| crystal | space group | functional | remark | result |
|---|---|---|---|---|
| LaBO₃ | #62 | DD-r2SCANH with spin-orbit coupling | - | excess of the least direct gap over the band gap by DD-r2SCANH 0.01 eV |
| KNaB2O4 | R3 | r²SCAN | - | highest vibration at Γ, without the longitudinal shift 1571 cm⁻¹; frequency of the strongest infrared line 1232 cm⁻¹; share of the strongest infrared line in the strength of all 35 %; strength of the strongest infrared line 1643 km/mol per formula unit; strength per volume of all the infrared lines 46.94 km/mol per Å³ |
| antiperovskite Ni₃GaC | - | r²SCAN | - | energy of formation -0.07 eV per atom |
| BaPbS₂ | #6 | r2SCAN+rVV10 | - | volume 30.1 Å³ per atom |
| LiTaO2 | P63/mmc | a symmetry test for piezoelectricity | - | size of the longitudinal piezoelectric coefficient d along c 0.0 pC/N; largest coupling of a longitudinal thickness vibration 0.0 %; largest longitudinal piezoelectric strain coefficient 0.0 pC/N; largest longitudinal piezoelectric stress coefficient 0.00 C/m²; largest transverse coefficient e31,f of a clamped film 0.00 C/m²; largest longitudinal piezoelectric voltage coefficient 0 mV m/N |
| BaSn₂S₅ | #227 | r2SCAN+rVV10 with independent particles and HSE06's gap | - | spread of the onset of absorption between polarisations 0.00 eV; absorption coefficient at 589 nm 0.00 per μm |
| In₂Zr(BO₃)₂ | #148 | HSE06 | - | energy of formation -2.32 eV per atom |
| KCo2As2 | I4/mmm | r²SCAN | - | energy of formation -0.37 eV per atom |
| RbKPdTe₂ | #44 | r2SCAN+rVV10 | - | lowest optical vibration at Γ 17 cm⁻¹; highest vibration at Γ, with the longitudinal shift 205 cm⁻¹ |
| YOF | #164 | r2SCAN+D4 | without LO-TO splitting | top optical phonon 584 cm⁻¹ |
| BaMg₂IrH₈ | #164 | r2SCAN+rVV10, from the optical spectrum | - | plasma energy of the free electrons 3.20 eV |
| YSbBr₆ | #146 | HSE06 with spin-orbit coupling | - | excess of the least direct gap over the band gap by HSE06 with spin-orbit coupling 0.05 eV; narrowing of HSE06's band gap by spin-orbit coupling 0.30 eV |